Simulation summary

| Crystal | Symmetry | Functional | Calculated bandgap [eV] |
|---|---|---|---|
| Sc₄MgNi | F4̄3m, No. 216 | r²SCAN | 0.0 |